With RPBE, we obtain for Rh(ads) on the CsCl-type RhAl(211) surface (Al/Rh termination) (bulk-terminated surface) (remark: the same calculation in r2SCAN missed its lab check on pure metals' adatoms; this ideal face wouldn't be stable in equilibrium) a migration barrier parallel to [01-1] of 2.00 eV and an Arrhenius activation energy for diffusion (formation + migration) in direction [01-1], stoichiometric material at 300 °C of 2.97 eV.
With optB86b-vdW on r2SCAN geometries, we obtain for interstitial Co diffusion in vanadium aluminum carbide (P6_3/mmc) (remark: not checked against measurements) a migration energy in the (001) plane of 0.40 eV, an upper bound on the 3D migration barrier of 5.05 eV and a solution energy at the highest saddle point, relative to bulk Co of 2.38 eV.
With r2SCAN meta-GGA, we obtain for diffusion of the Ru vacancy along the Σ5 (310)[001] symmetric tilt grain boundary in CsCl-type RuAl (remark: not checked against measurements) an Em along [001] of 1.03 eV, an Em along [1-30] of 3.45 eV, a minimum migration barrier over directions, relative to the bulk value of -1.08 eV and a migration barrier in the easiest direction minus the bulk's, plus the segregation energy of -1.98 eV.
Calculations on the Ir adatom on fcc Ir(100) (unreconstructed surface, larger 175-site supercell) with r2SCAN meta-GGA (remark: this method missed its lab check; uses lower magnetic states in which it wasn't relaxed) yield a migration energy of 0.45 eV.
Calculations on Ni diffusion by exchange with a vacancy in molybdenum disilicide (I4/mmm) (replacing silicon, with a silicon-site vacancy as its partner) with PBEsol on r2SCAN geometries (remark: not checked against measurements; activation energies built on it missed their lab check) yield a migration energy in the (001) plane of 0.30 eV, an upper bound on the 3D migration barrier of 2.12 eV and an E_saddle,max (solute hops) − E_min (solute–vacancy pair) of 0.18 eV.
With RPBE, we obtain for a vacant Si site on the Si-terminated (101) facet of NiSi (structure type MnP) (lowest-energy surface reconstruction found within the (1×1) cell) (remark: the same calculation in r2SCAN missed its lab check on pure metals' adatoms; this form of the face wouldn't be stable in equilibrium) a migration barrier parallel to [010] of 0.26 eV and an Arrhenius activation energy for diffusion (formation + migration) in direction [010], stoichiometric material at 300 °C of 0.76 eV.
With PBEsol on r2SCAN geometries, we obtain for Al migration by the vacancy mechanism in Ti (P63/mmc) (on Ti's site, paired with a vacancy of Ti) (remark: not checked against measurements) a migration energy in the (001) plane of 0.86 eV, an upper bound on the 3D migration barrier of 1.00 eV, an E_saddle,max (solute hops) − E_min (solute–vacancy pair) of 0.86 eV and a vacancy–solute binding energy, positive for attraction of 0.03 eV.
With r2SCAN meta-GGA, we obtain for W migration by the interstitial mechanism in Ti3SiC2 (P63/mmc) (remark: not checked against measurements) a migration energy in the (001) plane of 0.53 eV and a solution energy at the highest saddle point, relative to bulk W of 3.18 eV.
Calculations on interstitial H diffusion in monoclinic zirconium dioxide (P2_1/c) (path: the lowest for long-range travel within one plane, charge -1) with r2SCAN meta-GGA (remark: not checked against measurements) yield a migration energy of 1.49 eV, a migration volume (positive if pressure raises the barrier) of -0.2 Å3, a strain derivative of the migration barrier for biaxial strain in the (001) plane (tensile positive) of 2 meV/% and a change in migration barrier per unit tensile strain, uniaxial stress along [100] of 34 meV/%.
With RPBE on r2SCAN geometries, we obtain for Sn migration by the interstitial mechanism in Ta2N (P-31m) (remark: not checked against measurements) a migration energy in the (001) plane of 1.38 eV, a migration barrier in all three dimensions of 2.61 eV and a solution energy at the highest saddle point, relative to bulk Sn of 10.28 eV.
With PBEsol on r2SCAN geometries, we obtain for Ag diffusion by exchange with a vacancy in tantalum carbide (Fm-3m) (replacing tantalum, with a tantalum-site vacancy as its partner) (remark: not checked against measurements; activation energies built on it missed their lab check) a migration barrier in all three dimensions of 4.55 eV and an E_saddle,max (solute hops) − E_min (solute–vacancy pair) of 0.68 eV.
Calculations on Zn migration by the vacancy mechanism in wurtzite AlN (P63mc) (path: the lowest for long-range travel within one plane, on Al's site, paired with a vacancy of Al, charge -4) with r2SCAN meta-GGA (remark: the pair may not be bound; not checked against measurements) yield a migration energy of 2.38 eV.